Calculated properties

compound & symmetry & functional & result \\
\hline
yttrium sulfate & #60 & DFT (r2SCAN) & electron density of states mass 6.5 m_e; effective density of conduction states at 300 K 4.1e+20 per cm³; distance to the next conduction band 0.00 eV; hole mass 12 m_e; hole density of states mass 8.0 m_e; effective density of valence states at 300 K 5.7e+20 per cm³ \\
olivine manganese orthogermanate & - & r2SCAN+U & electron density of states mass 0.37 m_e; effective density of conduction states at 300 K 5.7e+18 per cm³; distance to the next conduction band of its spin 1.41 eV; hole mass 4.3 m_e; hole density of states mass 7.0 m_e; effective density of valence states at 300 K 4.7e+20 per cm³ \\
CsPbI2Cl & #123 & r2SCAN+rVV10 & electron density of states mass 0.62 m_e; effective density of conduction states at 300 K 1.2e+19 per cm³; distance to the next conduction band 0.00 eV; hole mass 0.17 m_e; hole density of states mass 0.16 m_e; effective density of valence states at 300 K 1.7e+18 per cm³ \\
LiTlMoF6 & C2 & r2SCAN+U & electron density of states mass 10 m_e; effective density of conduction states at 300 K 8.1e+20 per cm³; distance to the next conduction band of its spin 2.32 eV; distance to the conduction bottom of the other spin 1.10 eV; hole mass 6.5 m_e; hole density of states mass 8.7 m_e \\
TlAuCl2 & R-3m & r2SCAN+rVV10 & electron density of states mass 1.9 m_e; effective density of conduction states at 300 K 6.3e+19 per cm³; distance to the next conduction band 2.15 eV; hole mass 1.4 m_e; hole density of states mass 9.2 m_e; effective density of valence states at 300 K 7e+20 per cm³ \\
ordered Mg0.5Cd0.5S & #122 & DFT (r2SCAN) & electron density of states mass 0.25 m_e; effective density of conduction states at 300 K 3.1e+18 per cm³; distance to the next conduction band 1.33 eV; hole mass 1.3 m_e; hole density of states mass 2.4 m_e; effective density of valence states at 300 K 9.4e+19 per cm³ \\
triclinic dicalcium phosphate & #1 & DFT (r2SCAN) & electron density of states mass 0.54 m_e; effective density of conduction states at 300 K 9.9e+18 per cm³; distance to the next conduction band 1.18 eV; hole mass 17 m_e; hole density of states mass 14 m_e; effective density of valence states at 300 K 1.4e+21 per cm³ \\
Cs2Rb2ZnP2 & R-3m & r2SCAN+rVV10 & electron density of states mass 0.31 m_e; effective density of conduction states at 300 K 4.3e+18 per cm³; distance to the next conduction band 1.34 eV; hole mass 1.6 m_e; hole density of states mass 3.3 m_e; effective density of valence states at 300 K 1.5e+20 per cm³ \\